DFT results

SiCl3N(C(CH3)(NCH3))(CH3)* → SiCl2N(C(CH3)(NCH3))(CH3)* + Cl* on the Si-terminated IrSi(011) surface (b < a < c) by optB88-vdW//rev-vdW-DF2 (remark: the same calculation in rev-vdW-DF2 missed its lab check; a lower, chelated state may have been missed; DFT didn't follow the whole path) → activation barrier from the adsorbed reactant 0.42 eV
gas-phase dissociation TiF2(NMe2)2 → TiF2(NMe2) + NMe2 by r2SCAN-D4//ωB97X-D3(BJ) (remark: not checked against measurements) → bond dissociation energy at 0 K 3.18 eV
Ir3Si5Y2 (Ibam, No. 72), r²SCAN meta-GGA geometry, axes labelled b, a, c from longest to shortest by r2SCAN with spin–orbit coupling + Boltzmann transport with a constant mean free path (remark: the same calculation in r2SCAN missed its lab check) → ordinary weak-field Hall coefficient at 295 K (negative if electron-like) (field along a) 7.18 ×10⁻¹⁰ m³/C, ordinary weak-field Hall coefficient at 295 K (negative if electron-like) (field along b) -3.02 ×10⁻¹⁰ m³/C, ordinary weak-field Hall coefficient at 295 K (negative if electron-like) (field along c) 1.64 ×10⁻¹⁰ m³/C, ordinary weak-field Hall coefficient at 295 K (negative if electron-like) (averaged over directions) 1.93 ×10⁻¹⁰ m³/C
elementary step CHCHO* + * → HCO* + CH* on Ru(0001) by rev-vdW-DF2 (remark: this method missed its lab check) → activation barrier from the adsorbed reactant 0.44 eV
amorphous SiO2 surface bearing 4.1 OH groups per nm², reaction O-H* + Ru(C6H6)(chd) → O-Ru(C6H6)(chd·H)* (Ru(C6H6)(chd) = (benzene)(1,3-cyclohexadiene)ruthenium), in-plane cell area 1.45 nm², pressure of the gas 10 Pa by transition-state theory on ωB97M-V//r2SCAN+rVV10 (remark: r2SCAN+rVV10 missed its lab check on sticking probabilities; a lower path may exist; one patch of a glass that a learned potential made; the slab has a lower form) → Arrhenius activation energy of the reaction from the adsorbed state (250 °C) 0.72 eV, log10 of the rate constant of the reaction from the adsorbed state in s⁻¹ (250 °C) 5.6, log10 of the reverse rate constant in s⁻¹ (250 °C) 3.8, log10 of the forward rate per site in s⁻¹, ignoring the reverse reaction (250 °C) 1.7
rutile O2Ti, hydrogen-hydrogen pair (H(i)–H(i)), charge +2, C1 symmetry, atom: one of the defect's two H, with 1 O as neighbours by DFT-r2SCAN (remark: the perfect host has unstable modes in r2SCAN) → distance H···O (to the nearest acceptor that the O-H faces) 2.02 Å, distance O···O (to the nearest acceptor that the O-H faces) 2.99 Å, angle O-H···O (to the nearest acceptor that the O-H faces) 172 degrees
F-loss channel forming SeH⁻ in DEA to gaseous SeHF by CCSD(T)//ωB97X-D3(BJ) (remark: not checked against measurements) → thermochemical threshold energy at 0 K 1.15 eV
non-crystalline In–Ga–Zn oxide with [In]:[Ga]:[Zn] = 1:3:6, O atom (bonded to 1 In and 3 Zn; 3.52 Å from the defect) at interstitial H (charge +1; as a hydroxyl; nearest metals Ga at 2.4 Å, Zn at 2.4 Å, Ga at 2.6 Å, In at 2.9 Å and Ga at 3.1 Å) by LAK on r2SCAN geometries (remark: such values missed their lab check; a learned potential made the glass) → quadrupole coupling C_Q of ¹⁷O 1.46 MHz
initially bare TiN(111), ending in Ti, after replacing 1.1 N per nm² by 3 Cl each, reaction N(surface) + 3 HCl(g) → 3 Cl(surface) + NH3(g), 0.93 nm² surface cell by RPBE//r2SCAN+rVV10 (remark: not checked against measurements; its electronic state is in doubt) → mean reaction energy (from zero up to this coverage) -5.19 eV
InGaZnO4 (P2/m), N on O's site, with its cations ordered, on the O site with 3 In + 1 Zn neighbours at a mean 2.12 Å, net spin 1 μB at charge +4 and 2 μB at charge +3, in a metastable form at charge +3 by HISS (remark: it has rearranged away from the named sites; one charge is never the lowest (negative U); an unsure charge correction; from an extrapolated curve; such barriers missed their lab check, and real ones can be far lower) → classical capture barrier from the configuration-coordinate curves (electron capture at charge +4) 0.00 eV, Marcus capture barrier (electron capture at charge +4) 0.01 eV, Marcus capture barrier (hole capture at charge +3) 0.91 eV
am-Al2O3 with 7.2 F per nm² of surface, reaction Al* + F* + Al(CH3)3(g) → Al(CH3)* + AlF(CH3)2(g) at a top Al atom (originally bonded to 2 O and 2 F), 1.11 nm² surface cell by RPBE//r2SCAN+rVV10 (remark: not checked against measurements; one patch of a glass that a learned potential made; the surface is metastable, as it has a lower form) → reaction energy of the ligand's uptake -0.22 eV
V + Ba system (two neutral atoms in free space), lowest-energy state found, with respect to the isolated atoms by scalar-relativistic PBE0 (remark: not checked against measurements) → interaction energy (0.7 Å apart) 637.1 eV, interaction energy (0.8 Å apart) 400.5 eV, interaction energy (0.9 Å apart) 259.8 eV, interaction energy (1 Å apart) 166.9 eV, interaction energy (1.1 Å apart) 108.3 eV, interaction energy (1.2 Å apart) 72.02 eV
wet-chemical oxidation of the Ge-Si bond in native-oxide-capped SiGe (Ge(OSiH3)2(SiH3)-SiH3 cluster) by aqueous PAA (peracetic acid), stepwise oxidative pathway, 1 M etchant, 3 added explicit waters by LC-ωPBE-D3(BJ)/SMD//B3LYP-D4 (remark: this method missed its lab check; ωB97M-V's barriers for Ge and SiGe are far above those from measured etch rates) → Gibbs energy barrier at 25 °C (largest rise from the reactants or any minimum reached first) 97.1 kJ/mol, log10 of the Eyring rate per bond in s⁻¹ (25 °C, 1 mol/L of etchant) -4.2
Al3Zr (I4/mmm, No. 139), randomly placed Al vacancies, D0₂₃-type, 5.8 in every 100 lattice sites, corresponding to 8% of the aluminum sites, no phonons, directionally averaged by PBEsol + Kubo-Greenwood (remark: not checked against measurements) → residual resistivity 123 μΩ cm, residual resistivity per defect concentration 21 μΩ cm per % of sites
Cl atom loss from gaseous MoCl4I to form MoCl3I by ωB97M-V//ωB97X-D3(BJ) (remark: not checked against measurements) → bond dissociation energy at 0 K 1.73 eV
Ru(CO)4⁺ + H + 2e⁻ channel in electron ionization of gaseous RuH(CO)4 by ωB97M-V//ωB97X-D3(BJ) (remark: not checked against measurements) → thermochemical threshold energy at 0 K 9.57 eV
aqueous oxidation of the Si-H bond of Si(AsH2)(SiH3)(OH)-H (a cluster model of silicon with arsenic) by H2O2, +3 explicit H2O, 1 M etchant, 1-step oxidation, alternative to the lowest route found by ωB97M-V/SMD//B3LYP-D4 (remark: this method missed its lab check; probably too high, as this functional overestimates saddles with a long O-O bond) → Gibbs energy barrier at 25 °C (largest rise from the reactants or any minimum reached first) 163.2 kJ/mol
the reaction ring-C6* → chain-C6* on Si-terminated C54-TiSi2(111), chain-C6: a chain of bare carbon atoms, ring-C6: a ring of bare carbon atoms by rev-vdW-DF2 (remark: not checked against measurements; the surface itself rearranges) → reaction energy (each species adsorbed separately) -0.86 eV
perovskite SrTiO3 supercell of 4 formula units with 1 Ti replaced by Ga and another 1 by Ta, lowest-energy configuration found, zero stress, space group P4 by DFT-PBEsol (remark: not checked against measurements) → lowest zone-center optical phonon (20-atom cell, no LO-TO splitting) 40 cm-1, highest zone-center optical phonon (20-atom cell, no LO-TO splitting) 846 cm-1
the reaction OH* → H* + O* on Ni/Si-terminated NiSi(111) by harmonic transition-state theory on r2SCAN+rVV10//rev-vdW-DF2 (remark: the same calculation in rev-vdW-DF2 missed its lab check on barriers) → log10 of the forward rate constant in s⁻¹ (200 °C) 3.1, log10 of the forward rate constant in s⁻¹ (300 °C) 4.6, log10 of the forward rate constant in s⁻¹ (400 °C) 5.8, log10 of the backward rate constant in s⁻¹ (300 °C, per site at unit coverages) -0.3
zinc-blende GeSi (F-43m, No. 216), iron interstitial (Fe(i)), an ordered alloy, charge +1, spin 3/2, about C3v symmetry, nucleus: Ge with 4 Si at 2.40 to 2.44 Å and 1 Fe at 2.84 Å, 2.84 Å from the atom with the most spin, mean of 3 alike by PBEsol on HSE06 geometries → net spin on the atom (in its Voronoi cell) -0.007 electrons
otherwise Cl-terminated Ge(001)-(2×1), reaction Si3H8(g) → Si2H5* + SiH3* (dissociative adsorption) at the two atoms of one dimer (bare Ge and bare Ge), 2.56 nm² surface cell by HSE06-D3(BJ)//r2SCAN+rVV10 (remark: r2SCAN+rVV10 missed its lab check on barriers; one fragment hasn't reached its own site; other bonds change too) → reverse barrier 0.15 eV
L12 Rh3Ta, DFT-r2SCAN optimised crystal structure by DFT-PBEsol → ballistic conductance per area (across the (001) plane) 0.779 ×10¹⁵ S/m², ballistic conductance per area (across the (110) plane) 0.753 ×10¹⁵ S/m², ballistic conductance per area (across the (111) plane) 0.765 ×10¹⁵ S/m²
a Ga dangling bond (backed by three N) near the interface of SiO2 on the polar faces of GaN, 0.7 Å into the GaN from interface 1, the Ga face, (0001), of GaN against SiO2, total charge 0, reaction: among the atoms of Ga• + HCl, a step that breaks O-H and forms Ga-Cl by r2SCAN+rVV10 (remark: one path at one site in one model; the products have a lower arrangement; not checked against measurements) → reaction energy (final less initial state) 0.88 eV
bixbyite O3Y2, titanium on the yttrium site (Ti(Y)), charge +1, on the Y site with 6 O at 2.28 Å, atom: Y with 6 O at 2.24 to 2.37 Å, 3.5 Å from the defect by PBEsol ΔSCF on r2SCAN geometries (remark: such values missed their lab check, which had only other elements) → core-level Y 3d binding-energy shift (relative to the same site in the perfect crystal) 0.35 eV, core-level Y 3d binding-energy shift (relative to the mean over Y's sites in the perfect crystal) 0.33 eV
O4SiZr (I4_1/amd, No. 141), gadolinium on the zirconium site (Gd(Zr)) by r2SCAN with HSE06 band edges + a polaron self-interaction correction (remark: this method missed its lab check on levels) → zero phonon line (electron capture at charge 0) 5.65 eV, relaxation energy (electron capture at charge 0) 1.02 eV, mean phonon energy (electron capture at charge 0) 75 meV, lower bound on the Huang Rhys factor (electron capture at charge 0) 13.7, classical barrier to nonradiative capture (electron capture at charge 0) 5.22 eV, emission width at 300 K (electron capture at charge 0) 0.69 eV
pristine Cu(111) compared to a-HfO2 with a surface OH density of 6.7 per nm², initial uptake of dichlorobis(cyclopentadienyl)hafnium after the inhibitor (dimethylamino)trimethylsilane (100 Pa; a full layer wherever it stays), precursor supplied at 10 Pa by transition-state theory on optB88-vdW//r2SCAN+rVV10 (no better than guessing on published processes) (remark: r2SCAN+rVV10 missed its lab check on sticking probabilities; first steps on ideal surfaces, not a film's selectivity; one patch of a glass that a learned potential made; the limits are for a further step that takes 1 s or no time; this approach missed its lab check on selectivity; uptake on Cu(111) may be too high; uptake on HfO2 is rough) → lower limit of log10 of the uptake rate on Cu(111) over that on HfO2 (150 °C) 9.3, lower limit of log10 of the uptake rate on Cu(111) over that on HfO2 (250 °C) 4.8, upper limit of log10 of the uptake rate on Cu(111) over that on HfO2 (150 °C) 16.6, upper limit of log10 of the uptake rate on Cu(111) over that on HfO2 (250 °C) 12.9
V_O defect in the interface region of a-HfO2 on a-InGaZn4O7, site with 1 In and 3 Zn neighbors in amorphous InGaZn4O7, 5.5 Å away from interface 1 by TASK (remark: one site in one model; a metastable level in HSE06; not converged with the cell's size; the same calculation in HSE06 missed its lab check) → transition level above valence band of amorphous InGaZn4O7 (+1/0) 1.11 eV
the gas-phase dissociative electron attachment e⁻ + RuCpH → RuCp⁻ + H by ωB97M-V//ωB97X-D3(BJ) (remark: not checked against measurements; a ground state's spin is unsure) → thermochemical threshold energy at 0 K 2.68 eV
Ti-doped polar orthorhombic ZrO2 (Pca2₁) with Ti on 6.25% of cation sites, (001) layer under equibiaxial strain of +3%, one Zr30Ti2O64 special quasi-random cell, domain-wall-free switching with interchange of spacer and polar sublayers by DFT (LDA) (remark: not checked against measurements) → energy of the reversed state relative to the start, with the dopants left in place 0.0 meV per formula unit, spontaneous polarization (half the charge switched along c) 42.4 μC/cm²
oxidative addition CuCl(g) + SiH2Cl2(g) → CuH(SiHCl2)Cl(g) by PBE0-D3(BJ)//ωB97X-D3(BJ) (remark: the same calculation in ωB97M-V missed its lab check on transition metals' reaction enthalpies; a species has a lower, rearranged form; the path may end in a higher isomer of the product; a species is a high-lying triplet, not what would really form) → reaction enthalpy at 298 K 173.0 kJ/mol
amorphous Si3N4 surface with 4.3 NH2 nm⁻² and 4.3 NH nm⁻², reaction N-H* + WOCl4 → N-WCl4(OH)*, in-plane cell area 1.16 nm², pressure of the gas 10 Pa by transition-state theory on r2SCAN+rVV10 (remark: this method missed its lab check on sticking probabilities; includes a surface proton's move; its edge-sharing tetrahedra may be unusually reactive; one patch of a glass that a learned potential made; other bonds change too; the slab has a lower form) → log10 of the prefactor of the reaction from the adsorbed state in s⁻¹ (250 °C) 12.5, log10 of the rate constant of the reaction from the adsorbed state in s⁻¹ (250 °C) 0.5